When an O atom (bonded to 1 In, 1 Ga and 2 Zn; 2.64 Å from the defect) at an O vacancy (charge +2; the missing O was bonded to 1 In and 2 Ga; nearest metals In at 2.1 Å, Ga at 2.6 Å, Ga at 2.7 Å, Ga at 2.8 Å and Zn at 3.0 Å) in InGaZnO4 in the amorphous phase is calculated with LAK on r2SCAN geometries (remark: such values missed their lab check; a learned potential made the glass; includes a lasting rearrangement of the glass), the NQCC C_Q for ¹⁷O is 2.09 MHz.

When the gas-phase reaction SiH3N(C(CH3)(NCH(CH3)2))(CH(CH3)2) → SiH3N(C(CH3)(NCH(CH3)2))(CHCH3) + CH3 is calculated with a collision-limit estimate on r2SCAN-D4//PBE0-D3(BJ) with Lindemann falloff (remark: not checked against measurements), the log10(k_max / s⁻¹) at 300 °C in 100 Pa N2, with k_max an upper bound on the rate constant is -5.5.

We ran HISS on H interstitial close to the Si(110)/SiO2 interface (3.4 Å into the Si from interface 2, bonded to 2 Si at charge +1, bonded to 1 Si at charge -1, Fermi level at the VBM of Si, against H2 molecules) (remark: one site in one model; not checked against measurements) and found that its formation energy, charge state 0 is 1.64 eV.

We ran RPBE//r2SCAN+rVV10 on the reaction O-SiH3* + H2O2 → O-SiH2(OOH)* + H2 (co-reactant's ligand exchange; following O-H* + SiH3(NiPr2) → O-SiH3* + HNiPr2; the grafted Si is bonded to one O of the surface) on SiO2(101) surface (α-cristobalite) bearing 4.9 OH/nm² as single silanols (surface cell area 1.63 nm²) (remark: not checked against measurements) and found that its adsorption energy before reaction, E(adsorbed) − E(separated) is -0.33 eV, its reaction energy ΔE, separated reactants → separated products is -0.59 eV, its reaction energy ΔE, separated reactants → separated products, at the most favorable site found is -0.89 eV, its E(adsorbed products) − E(separated reactants), before desorption is -0.55 eV and its E_des (product) is -0.04 eV.

We ran HSE06 hybrid DFT on Sn-doped polar orthorhombic (Pca2_1) Hf0.5Zr0.5O2 with Sn on 6.25% of the cation sites and uncompensated vacancies on 1.56% of the O sites (fully relaxed, single Hf15Zr15Sn2O63 SQS) (remark: not checked against measurements) and found that its lattice parameter a is 5.275 angstrom, its unit-cell edge b is 5.037 angstrom and its lattice parameter c is 5.083 angstrom.

We ran r2SCAN+rVV10 on HfO2 in the monoclinic P21/c phase (coherent with the (111) plane of the polar phase at +1% biaxial strain, in its own most stable orientation) and found that its effective coordination number around Hf is 6.7, its average bond length of Hf is 2.119 angstrom, its effective coordination number around O is 3.4 and its average bond length of O is 2.116 angstrom.

When a complex of a Ge vacancy and a F interstitial in Ge (germanium) (at the measured lattice, charge -2, spin 1/2, about C1 symmetry, nucleus: Ge with 4 Ge at 2.46 to 2.49 Å, 4.26 Å from the atom with the most spin) is calculated with HSE06 hybrid DFT (remark: probably depends on the cell's size; sensitive to the k-mesh), the Voronoi spin population of the atom is 0.034 electrons, the atomic s spin population ρs (PAW sphere) is 0.003 electrons, the Np↑ − Np↓ in the atom's PAW sphere is 0.017 electrons and the d-orbital spin population in the atom's PAW sphere is 0.001 electrons.

We ran HSE06 hybrid DFT on a C interstitial in HfZrO4 (HZO) (space group P-1, no. 2) (ordered alloy) (remark: a lower state may be missing; a charge may not be stable; the host's gap may be too narrow; this method missed its lab check) and found that its (2+/1+) CTL above the VBM is 3.61 eV, its (2+/1+) CTL below the CBM is 1.84 eV, its (1+/0) CTL above the VBM is 3.62 eV and its (1+/0) CTL below the CBM is 1.83 eV.

We ran ωB97X-D3(BJ) on gaseous AlF3(thf)⁻ (doublet, rearranged, anion of: trifluoro(tetrahydrofuran)aluminium) and found that its energy of zero-point vibrations is 3.286 eV.

We ran HSE06 on r2SCAN geometries on an In atom (bonded to 5 O; to 6 O without the defect; 2.70 Å from the defect) at an O vacancy (charge +2; the missing O was bonded to 2 In and 1 Ga; nearest metals In at 2.3 Å, Ga at 2.4 Å, In at 2.4 Å, In at 2.7 Å and Ga at 3.5 Å) in amorphous mixed oxide of indium, gallium and zinc in the atomic proportions 2:1:1 (remark: such values missed their lab check, which had only other elements; a learned potential made the glass; includes a lasting rearrangement of the glass) and found that its C_Q(¹¹⁵In) is 205 MHz.

We ran GGA-PBEsol on wurtzite GaN with 25% Be and 25% Si on the cation sublattice (fully relaxed, single Ga24Be12Si12N48 SQS) (remark: not checked against measurements) and found that its lattice parameter a is 3.037 angstrom and its lattice parameter c is 4.942 angstrom.

When the splitting of surface-bound (CH3)3CNH2 into surface-bound CH3C(CH3)CH3 and NH2 on the nitrogen-terminated (10-11) face of the epsilon phase of TaN is calculated with rev-vdW-DF2 (remark: further bonds break past the saddle), the stretched C-N bond length in the TS geometry (bond breaking) is 2.50 angstrom, the imaginary frequency of the transition state (magnitude, rigid slab) is 129 cm-1, the transition-state net Bader charge of the adsorbate is -0.34 e and the ZPE correction to Ea,fwd is -0.22 eV.

We ran GGA-PBEsol on Cl segregant at the Ti-terminated Mo(110)/TiN(111) coincidence interface (A = 0.98 nm² per solute, coincidence lattice of 14:13 surface meshes, azimuthal rotation 0.8°, TiN strained by 0.2% and -2.7%) (remark: the same calculation in r2SCAN missed its lab check; an idealized interface, with no sites tried inside the TiN) and found that its Rice-Wang embrittlement energy per solute atom, signed negative for embrittlers and positive for cohesion enhancers, solute ending up on the TiN fracture surface is -5.19 eV.

When the reaction AlMe2(OiPr) → C5H12AlO* + H* (by C-H scission; AlMe2(OiPr) = isopropoxodimethylaluminium) at a full inhibitor layer of butanethiol (bound by BuSH → C4H9S* + ½ H2; 6.1 per nm²) on bare Cu(111) surface (1.48 nm² surface unit cell) is calculated with rev-vdW-DF2//r2SCAN+rVV10 (remark: not checked against measurements; a surface atom is drawn up, over an unknown barrier; from a constrained structure, not a true saddle), the transition-state level, with the zero of energy at the separated reactants is 2.82 eV, the activation barrier from the adsorbed state is 3.17 eV and the ΔETS, inhibited minus uninhibited surface, each at its best site is 3.17 eV.

We ran optB88-vdW//rev-vdW-DF2 on CH3C(CH)CHC(CH3)CH2O adsorbed on Ru(10-11) (remark: the same calculation in rev-vdW-DF2 missed its lab check) and found that its formation energy w.r.t. CH4(g) + H2O(g) + H2(g) is 4.39 eV.

We ran ωB97M-V//r2SCAN+rVV10 with a CCSD(T) cluster correction on the etch step (*Si)2(*SiF)SiF + HF(g) → (*Si)2SiF2 + *SiHF (HF breaking the Si-Si dimer bond) on Si(100)-(2×1):F with one F on each dimer atom (surface unit cell of 1.18 nm²) (remark: r2SCAN+rVV10 missed its lab check on barriers) and found that its activation energy from the adsorbed state is 1.71 eV, its relative energy of the transition state, with the separated reactants as zero is 1.43 eV, its reverse activation energy is 3.10 eV and its effective activation energy Ea,eff (largest uphill climb from any state to a later one) is 1.71 eV.